Computed values

PBEsol predicts that V3Pd6ZnCd2 in Cmmm has a formation energy of -0.32 eV per atom. r2SCAN gives SrPt₃Si₂ (strontium platinum silicide) in #191 a formation energy of -0.89 eV per atom.